Calculated properties

* C-type Y2O3, Si dopant on an Y site neighboring the O vacancy, charge +1, on the Y site with 6 O at 2.25 to 2.33 Å, atom: Y with 5 O at 2.20 to 2.29 Å, 2.4 Å from the defect: r²SCAN Bader charge of Y (ground state) 2.12 e, change in the Bader charge of Y (from the perfect crystal) -0.08 e
* α-CaF2, Na dopant on a Ca site neighboring an Y dopant on a Ca site, charge 0, atom: Y with 8 F at 2.22 to 2.30 Å, part of the defect: r²SCAN Bader charge of Y (ground state) 2.40 e
* single Y atom on suspended single-layer InSe with one V_Se in the top face, relaxed adsorption geometry, approach from above: r²SCAN+rVV10 Bader charge of Y 1.54 e, Hirshfeld moment of Y 0.42 μB, net spin moment 1 μB, shortest Y-Se distance 2.80 Å, shortest Y-In distance 2.98 Å
* Y interstitial in hydrogenated amorphous silicon carbonitride (a-SiCN:H, 21 at.% H), charge state +2, averaged over the lowest-energy site in each cell: r²SCAN (remark: the glass is a bond-switching model; the guest binds to a flaw of the glass in some cells; charge or spin leaves the guest in some cells) Bader charge of Y 2.01 e, net spin moment 1 μB
* molybdenum carbide Mo2C (space group Pbcn), Y diffusion by exchange with a vacancy, substituting for Mo, with an Mo vacancy partner, cell setting a < c < b: r²SCAN Bader charge of Y (at the transition state) 1.59 e, magnetic moment of Y (at the transition state) 0 μB, relaxation volume (at the transition state) 6.1 Å³, shortest Y-C distance (at the transition state) 2.27 Å
* tetragonal SnO, In dopant on a Sn site neighboring an Y dopant on a Sn site, charge 0, atom: Y with 4 O at 2.21 to 2.22 Å, part of the defect: r²SCAN Bader charge of Y (ground state) 2.10 e
* extra Y atom in PSG with P:Si = 1:8, charge state +3, averaged over the lowest-energy site in each cell: r²SCAN (remark: the glass is a bond-switching model) Bader charge of Y 2.37 e, net spin moment 0.0 μB